When Al3 As5 Ga1 In1 (space group Imm2) is calculated with BEEF-vdW, the mean atomic volume is 25.0 Å³ per atom.